Computed values

CoMn2F6 (Immm) by r2SCAN+U => mass density 4.69 g/cc, formation energy ΔEcp relative to the most competing phases 35 meV per atom
Mn3NiP4 (Pm) by PBE => average volume per atom 11.6 Å³ per atom
Cs2CuAuCl6 (I4/mmm) by HSEsol => E_form -1.23 eV atom⁻¹
BaBi2O4 (P4/mmm) by r2SCAN+rVV10 => net spin moment 0.00 Bohr magnetons per atom
magnesium nitride chloride (Mg2NCl) (R-3m) by HSE06, on r2SCAN's cells => pressure derivative of the HSE06 energy gap 78.0 meV per GPa, derivative of the HSE06 energy gap with respect to the logarithm of the volume -6.80 eV
NaSrN (P4/nmm) by r2SCAN => theoretical minimum direct band gap 1.42 eV
zinc titanium nitride (ZnTiN2) (Pna21) by PBE => shear modulus G 56 GPa, Young's modulus 150 GPa
pseudowollastonite-type strontium metasilicate by r2SCAN0 => theoretical minimum direct band gap 7.61 eV, mass density 3.69 g/cc, formation energy ΔEcp relative to the most competing phases -60 meV per atom [measured: density 3.65 g/cm³ (monoclinic)]
MnO(OH)2 (P-1) by r2SCAN+U => E_form -1.44 eV atom⁻¹
TcCuAl2 (Fm-3m) by r2SCAN => theoretical Eg 0.00 eV
(POBr3)2(Br2) (P-1) by PBE+D3 => mass density 3.20 g/cc
KSnP (P63mc) by PBE => E_form -0.36 eV atom⁻¹